Simulation summary

We ran HSE06 on a Si DB backed by three O atoms near the Si0.75Ge0.25(001)/SiO2 interface, Si0.75Ge0.25 strained to Si (3.6 Å into the amorphous SiO2 from interface 2, total charge 0, reaction: Si-H + NH3 → Si-NH2 + H2) (remark: one path at one site in one model; an end point may not be fully relaxed; the reactants have a lower arrangement; not checked against measurements) and found that its forward barrier is 1.40 eV. When the •Ga≡N3 defect near the interface of SiO2 on polar-face GaN (0.7 Å into the GaN from interface 1, the Ga face, (0001), of GaN against SiO2, total charge 0, reaction: Ga• + H2S → Ga-SH + H) is calculated with HSE06 (remark: one path at one site in one model; the dangling bond's spin starts on another atom; a route with other bond changes is lower; the released atom ends up bonded, not free; not checked against measurements), the forward barrier is 1.58 eV and the reverse barrier is 0.97 eV. When a normal, non-defective Si-O bond near the interface of HfO2/SiO2 on silicon(110) (1.0 Å into the amorphous SiO2 from interface 1, the upper (110) face of Si against SiO2, total charge 0, reaction: among the atoms of Si-O + H2, a step that breaks H-H and forms O-H and Si-H) is calculated with r²SCAN (remark: one path at one site in one model; a more direct path may be much lower; may include a change elsewhere in the stack; the reactants have a lower arrangement; not checked against measurements), the forward barrier is 1.35 eV.